First-principles data

r²SCAN on HSE06 geometries predicts that C_i-Sn_Si in Si (charge +1, spin 1/2, about Cs symmetry, nucleus: Si with 1 C at 1.83 Å, 3 Si at 2.33 to 2.65 Å and 1 Sn at 2.70 Å, 1.83 Å from the atom with the most spin) (remark: sensitive to the k-mesh) has a net spin on the atom (in its Voronoi cell) of 0.007 electrons.